DFT results

YMg2Au4Zn [R-3m] | r²SCAN | mean Y Bader volume: 15.4 Å³ | mean Mg Bader volume: 5.9 Å³ | mean Au Bader volume: 27.8 Å³ | mean Zn Bader volume: 12.5 Å³
C10H18N4O3 [Cmcm, orthorhombic] | r2SCAN+rVV10 | mean C Bader volume: 9.1 Å³ | mean H Bader volume: 4.5 Å³ | mean O Bader volume: 18.9 Å³ | mean N Bader volume: 12.7 Å³
NiInCr4S8 [F-43m] | r²SCAN | mean Ni Bader volume: 13.9 Å³ | mean In Bader volume: 17.9 Å³ | mean Cr Bader volume: 9.7 Å³ | mean S Bader volume: 22.8 Å³
Mg8Pd2Bi [C2/m, monoclinic] | r²SCAN | mean Mg Bader volume: 8.7 Å³ | mean Pd Bader volume: 53.6 Å³ | mean Bi Bader volume: 54.0 Å³
CaPdCu4 [F-43m, cubic] | r²SCAN | mean Ca Bader volume: 11.7 Å³ | mean Pd Bader volume: 20.1 Å³ | mean Cu Bader volume: 13.6 Å³
ZrFeGe2 [Pbam] | r²SCAN | mean Zr Bader volume: 14.3 Å³ | mean Fe Bader volume: 12.3 Å³ | mean Ge Bader volume: 18.5 Å³
La4CO3 [Cmmm] | r²SCAN | mean La Bader volume: 20.9 Å³ | mean C Bader volume: 18.5 Å³ | mean O Bader volume: 14.2 Å³
Nb5SiB2 [I4/mcm, tetragonal] | r²SCAN | mean Nb Bader volume: 14.5 Å³ | mean Si Bader volume: 18.4 Å³ | mean B Bader volume: 11.2 Å³